Formula; Symmetry; Case; Functional; Remark; Result
hexagonal germania; -; point defect B_Ge, total spin moment of 2 μB in the +1 charge state and 1 μB in the 0 charge state, with a metastable structure in the 0 charge state; HSE06; "the same atoms are lower as another defect; the carrier changes its orbital on the way; such barriers missed their lab check, and real ones can be far lower"; nonradiative hole capture barrier in the Marcus approximation, charge state 0 before capture 0.03 eV
bixbyite In2O3; Ia-3; Mg on In's site next to a vacancy of In, on the In site with 6 O neighbours at a mean 2.18 Å and the In site with 6 O neighbours at a mean 2.19 Å, net spin 3 μB at charge +1 and 2 μB at charge 0; DD-r2SCAN; "the same atoms are lower as another defect; the carrier changes its orbital on the way; the host also self-traps holes; such barriers missed their lab check, and real ones can be far lower"; nonradiative hole capture barrier in the Marcus approximation, charge state 0 before capture 0.01 eV
diamond cubic silicon; -; F_i–Pt_Si center, total spin moment of 0 μB in the +1 charge state and 1 μB in the 0 charge state, with a metastable structure in the 0 charge state; DD-r2SCAN; "it has rearranged away from the named sites; such barriers missed their lab check, and real ones can be far lower"; "Marcus barrier for electron capture in charge state +1 0.21 eV; nonradiative hole capture barrier in the Marcus approximation, charge state 0 before capture 1.77 eV"
monoclinic HfO2; P21/c; Ti on Hf's site next to interstitial N, net spin 1 μB at charge +2 and 0 μB at charge +1; HISS; "a lower electronic state was found; other motions may carry the capture; such barriers missed their lab check, and real ones can be far lower"; Marcus barrier for electron capture in charge state +2 0.36 eV
diamond-cubic germanium; -; point defect Pd_Ge, overall spin moment 1 μB when the defect charge is +1, 0 μB when it is 0; HISS; "the spin is unsure; such barriers missed their lab check, and real ones can be far lower"; "Marcus barrier for electron capture in charge state +1 1.35 eV; Eb,p (classical, CC diagram, q = 0 before capture) 0.00 eV; nonradiative hole capture barrier in the Marcus approximation, charge state 0 before capture 0.00 eV"
alpha-aluminum oxide; -; point defect Cu_Al, overall spin moment 1 μB when the defect charge is +1, 2 μB when it is 0; HISS; "the carrier changes its orbital on the way; such barriers missed their lab check, and real ones can be far lower"; nonradiative hole capture barrier in the Marcus approximation, charge state 0 before capture 0.06 eV
low quartz (silica); -; H_i–Ge_Si center, overall spin moment 0 μB when the defect charge is +1, 1 μB when it is 0; DD-r2SCAN; "it has rearranged away from the named sites; one charge is never the lowest (negative U); one vibration describes it poorly; the carrier changes its orbital on the way; such barriers missed their lab check, and real ones can be far lower"; nonradiative hole capture barrier in the Marcus approximation, charge state 0 before capture 0.95 eV
beta-gallium(III) oxide; -; V_O–Zr_Ga center, Ga site: 6-fold O coordination, mean distance 2.00 Å, O site: 3-fold Ga coordination, mean distance 1.87 Å, net moment 0 μB (q = +1) and 1 μB (q = 0); r²SCAN; "the pair isn't bound at some charges; one charge would lose its carrier to a band; the host also self-traps holes; from an extrapolated curve; such barriers missed their lab check, and real ones can be far lower"; nonradiative hole capture barrier in the Marcus approximation, charge state 0 before capture 0.74 eV
monoclinic ZrO2; P21/c; Zn on Zr's site, net spin 2 μB at charge +2 and 1 μB at charge +1; DD-r2SCAN; "the same atoms are lower as another defect; one charge is never the lowest (negative U); from an extrapolated curve; such barriers missed their lab check, and real ones can be far lower"; Marcus barrier for electron capture in charge state +2 2.24 eV
4H-silicon carbide; -; Ti_Si–Mg_Si center, both defects at cubic (k) sites of the Si sublattice, net magnetic moment 2 μB when the charge is 0 and 1 μB when it is -1; r²SCAN; "the spin is unsure; such barriers missed their lab check, and real ones can be far lower"; nonradiative hole capture barrier in the Marcus approximation, charge state -1 before capture 0.02 eV
rutile (titanium dioxide); -; point defect Pd_Ti, overall spin moment 1 μB when the defect charge is -1, 2 μB when it is -2; r²SCAN; "a lower electronic state was found; depends on the cell's size; the host also self-traps holes; such barriers missed their lab check, and real ones can be far lower"; nonradiative hole capture barrier in the Marcus approximation, charge state -2 before capture 0.10 eV
cubic indium phosphide; F-43m, no. 216; point defect P_i, overall spin moment 0 μB when the defect charge is +3, 1 μB when it is +2; HSE06; "one charge is never the lowest (negative U); one vibration describes it poorly; such barriers missed their lab check, and real ones can be far lower"; "Marcus barrier for electron capture in charge state +3 0.07 eV; Eb,p (classical, CC diagram, q = +2 before capture) 0.08 eV; nonradiative hole capture barrier in the Marcus approximation, charge state +2 before capture 0.06 eV"